DFT results

[r2SCAN meta-GGA] Ru in P63/mmc, cleavage through a sheet of Cr on Ru sites in the (0001) plane, 3.95 Cr per nm² or 1 per 4 primitive cells of the plane, neutral cell, cut between atomic planes 2.13 Å apart (remark: not checked against measurements; r2SCAN probably overstates the clean faces' magnetism): relaxed work of separation (both faces together) = 5.60 J/m²